Co₂Ag₃Al₃ (#8) by DFT-PBEsol → density of states within about 0.2 eV of the Fermi level 0.576 states/eV per atom, spin polarisation near the Fermi level -27.93 %, largest spin moment on one atom 1.062 μB
Fe₅As (#65) by BEEF-vdW → density of states within about 0.2 eV of the Fermi level 0.885 states/eV per atom, spin polarisation near the Fermi level -4.09 %, largest spin moment on one atom 2.373 μB